Calculated properties

Pd2In3 in P-3m1 by PBEsol + Boltzmann transport (remark: the same calculation in r2SCAN missed its lab check) → electron-phonon resistivity at 295 K along [100] 7.91 μΩ cm, phonon-limited electrical resistivity along c at 295 K 12.1 μΩ cm, phonon-limited electrical resistivity at 295 K, averaged over directions 8.95 μΩ cm